| crystal | case | method | remark | result |
|---|---|---|---|---|
| reaction CO* → C* + O* on Si-terminated CoSi2(111) precovered with 16.1 Si per nm² | 1.12 nm² cell | r2SCAN+rVV10//rev-vdW-DF2 | the same calculation in rev-vdW-DF2 missed its lab check on clean surfaces' barriers; the surface itself rearranges | reverse activation barrier from the separately adsorbed products 1.69 eV |
| dissociation of adsorbed HCOOH into adsorbed HCOO and H on O-precovered Mo(110) (6.2 O atoms per nm²) | 1.12 nm² cell | rev-vdW-DF2 | this method missed its lab check on clean surfaces' barriers; the barrier may be too high, as the path starts above the reactants' lowest state | reverse activation barrier from the separately adsorbed products 1.62 eV; energy of the transition state less that on the clean surface, both relative to the gas 0.42 eV |
| SiCl4* → SiCl3* + Cl* on Si-terminated C54-TiSi2(111) (8.8 preadsorbed Si/nm²) | 1.36 nm² cell | RPBE//rev-vdW-DF2 | DFT didn't follow the whole path | reverse activation barrier from the separately adsorbed products 1.48 eV; energy of the transition state relative to the gas-phase reactant 1.25 eV |
| reaction Al(CH3)* → Al* + CH3* on Al/Sc-terminated Al3Sc(111) precovered with 9.5 C per nm² | 1.16 nm² cell | r2SCAN+rVV10//rev-vdW-DF2 | the same calculation in rev-vdW-DF2 missed its lab check on clean surfaces' barriers; the surface itself rearranges; the layer rearranges into a lower form than its reference; an adsorbed state may be short-lived; the layer has a lower arrangement that the search missed; the barrier may be far too high, as the path may not begin at the reactant's lowest pose; may include a further rebuilding of the surface; the products may have a lower form, or attract; the top lies below the separated reactants or products | reverse activation barrier from the separately adsorbed products -0.32 eV |
| the reaction IrF* → Ir* + F* on Ir(211) precovered with 16.4 B per nm² | 1.09 nm² cell | r2SCAN+rVV10//rev-vdW-DF2 | the same calculation in rev-vdW-DF2 missed its lab check on clean surfaces' barriers; the surface itself rearranges; an adsorbed state may be short-lived; the saddle has no imaginary mode on a rigid slab | reverse activation barrier from the separately adsorbed products 1.91 eV |
| elementary step Ru(PF3)* → Ru* + PF3* over the (0001) facet of ruthenium with phosphorus preadsorbed at 5.9 atoms nm⁻² | 1.02 nm² cell | RPBE//rev-vdW-DF2 | the surface itself rearranges; an adsorbed state may be short-lived; the barrier may be too low, as DFT didn't follow the whole path | reverse activation barrier from the separately adsorbed products 0.64 eV |
| Al(CH3)3* → Al(CH3)2* + CH3* on Al-terminated θ-CuAl2(001) with 21.9 preadsorbed Cu atoms per nm² | 1.46 nm² cell | r2SCAN+rVV10//rev-vdW-DF2 | the same calculation in rev-vdW-DF2 missed its lab check on clean surfaces' barriers; the surface itself rearranges; the layer rearranges into a lower form than its reference; an adsorbed state may be short-lived; the layer has a lower arrangement that the search missed; the barrier may be too high, as the path starts above the reactants' lowest state; counts from the reactant's rearranged layer; the top may be too high, as its layer is in a higher form than the reactant's; the layer is metastable; the products may have a lower form, or attract | reverse activation barrier from the separately adsorbed products 0.36 eV |
| SiH3Cl* → SiH2Cl* + H* on Si-terminated tetragonal MoSi2(112) with 16.9 preadsorbed Si atoms/nm² | 1.24 nm² cell | RPBE//rev-vdW-DF2 | the surface itself rearranges; the layer rearranges into a lower form than its reference; the layer has a lower arrangement that the search missed; counts from the reactant's rearranged layer | reverse activation barrier from the separately adsorbed products 1.82 eV |
| the reaction Ni(CH2CHCH2)(Cp)* → Ni(CH2CHCH2)* + (Cp)* on Ni/Si-terminated NiSi(111) precovered with 13.0 Si per nm² | 1.16 nm² cell | RPBE//rev-vdW-DF2 | DFT didn't follow the whole path | reverse activation barrier from the separately adsorbed products 2.38 eV; energy of the transition state relative to the gas-phase reactant 1.18 eV |
| breaking of the H–Si bond of surface-bound SiH, giving H* and Si*, on Rh(211) predosed to 20.6 Si per nm² | 1.07 nm² cell | optB88-vdW//rev-vdW-DF2 | the same calculation in rev-vdW-DF2 missed its lab check on clean surfaces' barriers; the surface itself rearranges; the layer rearranges into a lower form than its reference; an adsorbed state may be short-lived; the layer has a lower arrangement that the search missed; the barrier may be too high, as the path starts above the reactants' lowest state; counts from the reactant's rearranged layer; the top may be too high, as its layer is in a higher form than the reactant's; a lower path, on which other bonds change too, may exist | reverse activation barrier from the separately adsorbed products 1.06 eV |
| dissociation of adsorbed RuF4 into adsorbed RuF3 and F on the C-covered, Al-terminated RuAl(100) surface (7.4 C nm⁻²) | 1.07 nm² cell | r2SCAN+rVV10//rev-vdW-DF2 | the same calculation in rev-vdW-DF2 missed its lab check on clean surfaces' barriers; the surface itself rearranges; the layer rearranges into a lower form than its reference; the layer has a lower arrangement that the search missed; the search may have missed a lower arrangement of the layer; further bonds break past the saddle | reverse activation barrier from the separately adsorbed products 0.54 eV |
| reaction Co(CH3NC(CH3)NCH2)* → Co* + CH3NC(CH3)NCH2* on Co/Si-terminated CoSi(100) precovered with 6.8 SiCl per nm² | 1.17 nm² cell | rev-vdW-DF2 | this method missed its lab check on clean surfaces' barriers; the layer rearranges into a higher form than its reference, and a lower one may exist; an adsorbed state may be short-lived; the layer has a lower arrangement that the search missed; the saddle has no imaginary mode on a rigid slab; the layer rearranges into a lower form than its reference | reverse activation barrier from the separately adsorbed products 0.69 eV |